Simulation summary

Task: estimate the r²SCAN result for a (010)-oriented surface of lanthanum monogermanide (LaGe) (Pnma).
Answer: work function Φ 2.83 eV